crystal & space group & system & theory & result \\
\hline
InPtF₆ & C2/m, No. 12 & freestanding sheet, 1-layer-thick film & r²SCAN+D3(BJ) & E_vac − E_F 6.3 eV \\
CoTiSr₃BaO₈ & Amm2, No. 38 & - & PET-OMat-S (machine-learned potential) & S-wave velocity of the polycrystalline material 3.412 km s⁻¹; θ_D from the mean sound velocity 469.8 K \\